1. amorphous HfO2 with 6.7 OH groups/nm², Hf atom (in C11H24HfN3; bonded to 3 N and 5 C, and to 2 O of the surface) of reacted HfCp(NMe2)3 (split into C9H17HfN2 (on O) and C2H7N (with H from the slab, with no bond to the surface)), adsorbed at an areal density of 0.84/nm²: r²SCAN ΔSCF on r²SCAN+rVV10 geometries (remark: its lab check passed, but had no case like this; one small patch, and a learned potential made the glass; its calibration, in a metal, may not carry over; other products may be lower; less sure for a transition metal in a compound) hafnium 4f7/2 ionisation energy referred to the adsorbate-free surface's vacuum level after calibration against a single measured line 19.95 eV